DFT results

## BiCN2F (Cmcm, orthorhombic)
r2SCAN meta-GGA results
bulk modulus: 74 GPa

## ferric oxide (Ia-3, cubic)
MACE-MPA-0 (machine-learned potential) results
bulk modulus: 165 GPa
experimental value: Fe2O3 (corundum, R-3c): bulk modulus = 206.6 GPa

## Sb2Se2S (R3m, rhombohedral)
r2SCAN+rVV10 results
bulk modulus: 37 GPa

## MgCdHg2Te4 (Pmm2)
PET-OMAD-S (machine-learned potential) results
bulk modulus: 37 GPa

## yttrium monoselenide (P6_3mc, hexagonal)
SevenNet-l3i5 (machine-learned potential) results
remark: doubtful: it relaxed to a cell whose proportions differ from the given one's by over 8%
bulk modulus: 52 GPa
experimental value: YSe (Fm-3m): bulk modulus = 82 GPa

## Na2LaScTe4 (P2/m, monoclinic)
DFT (PBEsol) results
bulk modulus: 32 GPa

## LiAg3C4N4S4 (P1, triclinic)
PET-OMAD-S (machine-learned potential) results
bulk modulus: 22 GPa

## LuMgSn2 (P4/nmm)
PET-OMAD-S (machine-learned potential) results
bulk modulus: 57 GPa

## CuCd2GaTe4 (I-42m, tetragonal)
r2SCAN meta-GGA results
bulk modulus: 45 GPa

## TiCoAl2 (P4/mmm, tetragonal)
DFT (PBEsol) results
bulk modulus: 146 GPa

## ZnAl2GeN4 (I-42m, tetragonal)
optPBE-vdW results
bulk modulus: 178 GPa

## UCo2Si2 (P4/nmm, tetragonal)
DFT (PBEsol) results
bulk modulus: 200 GPa

## CdHg4Se5 (I-4, tetragonal)
Stillinger-Weber (force field) results
bulk modulus: 52 GPa

## WMo15 (Pm-3m, cubic)
EAM (force field) results
bulk modulus: 270 GPa

## tetraindium triselenide (R-3m, rhombohedral)
PET-OMAD-S (machine-learned potential) results
bulk modulus: 50 GPa

## RhSbS (Pmn21)
DFT (PBEsol) results
bulk modulus: 136 GPa